Simulation summary

* C2H7N3S2 (P-1): r2SCAN meta-GGA calculated lowest direct bandgap 1.673 eV